monoclinic TlPb$_2$Cl$_2$F$_5$ (#12) by DD-r2SCANH with spin-orbit coupling => calculated energy band gap 3.49 eV
SnMe3(NEt2), 250 °C by B3LYP-D3(BJ) => saddle-point energy on oxide -0.59 eV, ΔE$_{rxn}$ on oxide -0.78 eV